DFT results

Formula, Space group, Case, Theory, Remark, Result
AsLaSe₄(0 0 1), P-1, -, band alignment in G0W0 (on r2SCAN's bands), -, IP (G0W0) 6.68 eV; G0W0 electron affinity of the most stable surface 5.35 eV
Y2O2Se, P-3m1, (01-11) surface, band alignment in G0W0 (on r2SCAN's bands), -, IP (G0W0) 6.18 eV; G0W0 electron affinity of the most stable surface 2.25 eV
AsInS₃(0 1 0), Cmc2₁, -, band alignment in G0W0 (on r2SCAN's bands), -, IP (G0W0) 6.56 eV; G0W0 electron affinity of the most stable surface 5.02 eV
In2GeSe, I-42d, "(110) surface, against: InP", band alignment in G0W0 (on r2SCAN's bands), -, IP (G0W0) 5.53 eV; E_vac − E_CBM (G_0W_0) 5.13 eV; E_CBM − E_CBM(InP) at the G₀W₀ level -0.59 eV; one-shot GW hole barrier ΔEv from InP -0.46 eV; limiting energy barrier from InP calculated with one-shot GW -0.59 eV
ordered ZnTe₀.₂₅Se₀.₇₅(1 1 0), I-42m, against: water, band alignment in G0W0 (on r2SCAN's bands), -, IP (G0W0) 6.64 eV; E_vac − E_CBM (G_0W_0) 4.11 eV; conduction-band margin for H₂ generation at pH 7 from one-shot GW -0.08 eV; depth of the G₀W₀ valence band maximum below the water oxidation level at pH 7 1.39 eV; limiting driving force for water splitting at pH 7 on the most stable surface (G0W0) -0.08 eV
Cl₄CsSb(0 0 1), C2/m, -, band alignment in G0W0 (on r2SCAN's bands), about 0.7 eV more on a face of like energy, IP (G0W0) 6.94 eV; G0W0 electron affinity of the most stable surface 1.54 eV
GeInTe₃(0001), P-31m, -, band alignment in G0W0 (on r2SCAN's bands), -, IP (G0W0) 5.96 eV; G0W0 electron affinity of the most stable surface 5.08 eV
O₉Sc₂Ti₃(0 0 1), C2/m, -, band alignment in G0W0 (on r2SCAN's bands), a learned potential puts a cut that couldn't be used 0.42 J/m² lower; the crystal distorts in a learned potential, IP (G0W0) 8.16 eV; E_vac − E_CBM (G_0W_0) 4.99 eV; one-shot GW hole barrier ΔEv from TiO₂ (rutile) -0.01 eV; minimum band offset relative to rutile TiO₂ (G0W0) -0.20 eV; electron barrier height Φe from rutile-phase TiO₂ for the most stable surface in G0W0 -0.20 eV
BaCaGa₄O₈(1 0 0), Imm2, -, band alignment in G0W0 (on r2SCAN's bands), from the mean of two faces 1.3 eV apart, IP (G0W0) 7.92 eV; G0W0 electron affinity of the most stable surface 2.08 eV
O₂SSc₂(0001), P6₃/mmc, -, band alignment in G0W0 (on r2SCAN's bands), about 0.5 eV more on a face of like energy, IP (G0W0) 6.42 eV; G0W0 electron affinity of the most stable surface 2.55 eV
In7AlAs8, F-43m, (110) surface, band alignment in G0W0 (on r2SCAN's bands), -, IP (G0W0) 5.70 eV; E_vac − E_CBM (G_0W_0) 5.01 eV; conduction-band margin for H₂ generation at pH 7 from one-shot GW -0.98 eV; depth of the G₀W₀ valence band maximum below the water oxidation level at pH 7 0.45 eV; limiting driving force for water splitting at pH 7 on the most stable surface (G0W0) -0.98 eV
BiScO4, P2/c, (101) surface, band alignment in G0W0 (on r2SCAN's bands), about 1.3 eV less on a face of like energy, IP (G0W0) 8.02 eV; G0W0 electron affinity of the most stable surface 5.30 eV